DFT results

Calculations on tetragonal H2MgO4Sn (No. 84) with r2SCAN meta-GGA yield a calculated least direct gap of 3.51 eV.
Calculations on orthorhombic FMnO4TiY (No. 62) with HSE06 hybrid DFT yield a calculated least direct gap of 3.97 eV, a density of 4.23 g/cm³ and an energy above competing phases of 63 meV/atom.
Calculations on orthorhombic K2P2Pt (No. 63) with HSE06 hybrid DFT yield a calculated least direct gap of 1.26 eV and a calculated band gap with spin-orbit coupling of 1.13 eV.
With r²SCAN+U, we obtain for orthorhombic Al4BeNiO8 (No. 36) a calculated least direct gap of 4.53 eV.
Calculations on Al4SbSiTe3 (C2/m) with HSE06 hybrid DFT yield a calculated least direct gap of 1.66 eV and a calculated band gap with spin-orbit coupling of 1.23 eV.
With HSE06 hybrid DFT, we obtain for orthorhombic La4Nb6O19 (No. 23) a calculated least direct gap of 1.28 eV.
With HSE06 hybrid DFT, we obtain for monoclinic H2LiP3 (No. 9) a calculated least direct gap of 2.83 eV.
Calculations on hexagonal N4Si2W (No. 194) with r²SCANh yield a calculated least direct gap of 3.03 eV, a calculated band gap with spin-orbit coupling of 2.57 eV, a density of 6.75 g/cm³ and an energy above competing phases of -79 meV/atom.
Calculations on SrAlSi5O2N7 (P1) with HSE06 hybrid DFT yield a calculated least direct gap of 5.21 eV and a calculated band gap with spin-orbit coupling of 4.75 eV.
Calculations on monoclinic Nb4O16Sn3 (No. 12) with HSE06 hybrid DFT yield a calculated least direct gap of 4.64 eV, a density of 5.77 g/cm³ and an energy above competing phases of 64 meV/atom.
Calculations on cubic GdH6NaRb2 (No. 225) with HSE06 hybrid DFT yield a calculated least direct gap of 3.84 eV and a calculated band gap with spin-orbit coupling of 3.46 eV.
With HSE06 hybrid DFT, we obtain for monoclinic O6SY2 (No. 15) a calculated least direct gap of 7.05 eV.
Calculations on Cu3Sc2AlO6 (R-3c) with HSE06 hybrid DFT yield a calculated least direct gap of 3.76 eV.
Calculations on monoclinic CuMg4O5 (No. 12) with r²SCAN+U yield a calculated least direct gap of 2.51 eV.
Calculations on rhombohedral Ge3MgNiO8 (No. 166) with r2SCAN meta-GGA yield a calculated least direct gap of 3.40 eV.
With HSE06 hybrid DFT, we obtain for orthorhombic Ga2O5Si (No. 58) a calculated least direct gap of 5.16 eV.
Calculations on Al12C3N8 (R3m) with HSE06 hybrid DFT yield a calculated least direct gap of 1.78 eV.
With HSE06 hybrid DFT, we obtain for orthorhombic AlFeN2 (No. 33) a calculated least direct gap of 3.41 eV.
Calculations on Sm3Sc(HO2)(SeO4)4(OH)3·4H2O (P1) with HSE06 hybrid DFT (remark: 4f levels left out) yield a calculated least direct gap of 4.88 eV and a calculated band gap with spin-orbit coupling of 4.80 eV.
With HSE06 hybrid DFT, we obtain for orthorhombic Al4As5Ga (No. 36) a calculated least direct gap of 2.27 eV and a calculated band gap with spin-orbit coupling of 2.14 eV.
With HSE06 hybrid DFT, we obtain for BeGa2O4 (R-3) a calculated least direct gap of 5.00 eV and a calculated band gap with spin-orbit coupling of 5.00 eV.
Calculations on rhombohedral B2CaGeO6 (No. 167) with HSE06 hybrid DFT yield a calculated least direct gap of 6.91 eV.
Calculations on CsTbHgSe3 (Cmcm) with HSE06 hybrid DFT (remark: 4f levels left out) yield a calculated least direct gap of 2.33 eV and a calculated band gap with spin-orbit coupling of 2.23 eV.
Calculations on orthorhombic Ba2O5Sc2 (No. 55) with HSE06 hybrid DFT yield a calculated least direct gap of 4.32 eV.
With HSE06 hybrid DFT, we obtain for monoclinic BCuF6 (No. 14) a calculated least direct gap of 2.62 eV.
Calculations on rhombohedral Ba12Mo2O36Zr9 (No. 166) with HSE06 hybrid DFT yield a calculated least direct gap of 3.72 eV.
With HSE06 hybrid DFT, we obtain for NaBiTiO4 (Pca21) a calculated least direct gap of 3.93 eV.
Calculations on monoclinic Ca3Cd2O5 (No. 12) with HSE06 hybrid DFT yield a calculated least direct gap of 3.65 eV.
With HSE06 hybrid DFT, we obtain for triclinic Al2BaHfO6 (No. 2) a calculated least direct gap of 6.53 eV.
With HSE06 hybrid DFT, we obtain for cubic As7ISr2 (No. 198) a calculated least direct gap of 2.22 eV.
Calculations on monoclinic CdGe2Li4Se6Te (No. 9) with HSE06 hybrid DFT yield a calculated least direct gap of 2.57 eV and a calculated band gap with spin-orbit coupling of 2.41 eV.
Calculations on triclinic Bi4O8PtTl2 (No. 2) with HSE06+D3 yield a calculated least direct gap of 2.64 eV, a calculated band gap with spin-orbit coupling of 1.95 eV, a density of 9.81 g/cm³ and an energy above competing phases of 70 meV/atom.